Within LDA, V2Cr3 (I4/mmm) (-1% biaxial strain in the (110) plane) is found to have a V/N of 11.3 A^3/atom.
Within optB88-vdW, ordered SrZnGe0.5Sn0.5 (P-6m2) is found to have a V/N of 27.1 A^3/atom.
Within r²SCAN+rVV10, V2Ni5Pd (I4/mmm) is found to have a V/N of 11.5 A^3/atom.
Ag2HfSeTe2 (Cmc21) was studied in PBEsol, where its V/N equals 24.6 A^3/atom.